Simulation summary

Formula, Space group, Method, Result
NH4V(NH3)O(PO4), P21, r2SCAN+U+rVV10, effective DOS Nv (T = 300 K) 1.3e+21 cm^-3; energy offset ΔE to the next same-spin valence band 0.00 eV; energy distance to the opposite-spin VBM 1.69 eV
K2Zn2Mo3O12, P21/c, HSE06, calculated minimum direct band gap 5.08 eV; calculated band gap in the presence of spin-orbit coupling 5.06 eV
Ba₂Ag₄In₃Ga, P4̄m2, r²SCAN, volume 26.2 Å³ per atom
Y₆CoPd₂, P2₁/c, r²SCAN, density of states at the Fermi level 0.88 per eV per atom
Ti₅FeSb₃, P6₃/mcm, r²SCAN, density of states at the Fermi level with spin-orbit coupling 0.71 per eV per atom
weberite-type Ag₂MgInF₇, -, r²SCAN, B/G ratio 3.01; vl 4.51 km s⁻¹; shear wave velocity 2.17 km s⁻¹; average acoustic velocity 2.44 km s⁻¹; Debye temperature TD 301 K; minimum lattice thermal conductivity κ_min 0.85 W/(m K)
Ni₃Zn₂Si, Cmmm, r²SCAN, "absorption cross section per particle volume (C_abs/V) for a small sphere immersed in water, 400 to 700 nm 25 μm²/μm³; absorption cross section per particle volume (C_abs/V) for a small sphere immersed in water, 700 to 1350 nm 6.9 μm²/μm³"
C7H7NO5U, P-1, r2SCAN+rVV10, C24 3.5 GPa; C25 0.8 GPa; C26 -0.3 GPa; C34 1.0 GPa; C35 -3.0 GPa; C36 1.2 GPa
PtTe₂, P6₃mc, r2SCAN+rVV10, average QTAIM atomic volume of Pt 20.7 Å^3; average QTAIM atomic volume of Te 29.3 Å^3
C₁₃H₈Cl₄N₂, P1̄, r2SCAN+rVV10 shifted to the HSE06 gap, threshold energy for direct absorption of 1 per micrometer 3.93 eV; calculated offset of the absorption onset above the band gap 0.10 eV; threshold energy for direct absorption of 10 per micrometer 4.04 eV; α at 589 nm (direct transitions only) 0.00 per μm; ideal solar cell efficiency for a 0.5 μm thick absorber with direct absorption only 0.1 %
FePt3O8, P63mc, HSE06, calculated band gap 0.31 eV
FeTaNb₂Se₁₀, Pm, r2SCAN+rVV10, density of states at the Fermi level with spin-orbit coupling 0.29 per eV per atom
ZrInAl₂, P4/mmm, r²SCAN, In quadrupolar coupling magnitude 175 MHz; highest-frequency In NQR line 29.2 MHz; electric field gradient Vzz at Al 2.32 ×10²¹ V/m²; η of the EFG at Al 0.14; Al quadrupolar coupling magnitude 8.24 MHz; highest-frequency Al NQR line 2.46 MHz
Gd₃S₄, I4̄3d, r²SCAN, Gd-5d N(EF) per eV per Gd atom 1.12; Gd-4f N(EF) per eV per Gd atom 0.57; S-3p N(EF) per eV per S atom 0.094
PbPdF₅, C2/c, r²SCAN, ΔHf -1.95 eV/atom
Cs₂Cu₂MgBr₆, C2/m, r2SCAN+rVV10, number of electrons in occupied 5p states per Cs atom 6.0; mean energy of the filled cesium 5p states measured from the valence band edge -7.97 eV; number of electrons in occupied 3d states per Cu atom 9.8; mean energy of the filled copper 3d states measured from the valence band edge -0.95 eV; number of electrons in occupied 4p states per Br atom 5.7; mean energy of the filled bromine 4p states measured from the valence band edge -2.95 eV